{"formula": "Ti₂TaO₂N", "sg": "P6̄m2", "xc": "DFT-r2SCAN", "volume per atom [Å³/atom]": 11}
{"formula": "GaO", "sg": "Pnnm", "xc": "DFT-r2SCAN", "volume per atom [Å³/atom]": 15}
{"formula": "Mg₂TeO₅", "sg": "Cmcm", "xc": "DFT-HSE06", "volume per atom [Å³/atom]": 12}
{"formula": "CaUZr₂₂O₂₄N₁₆", "sg": "P1", "xc": "r2SCANh", "volume per atom [Å³/atom]": 14}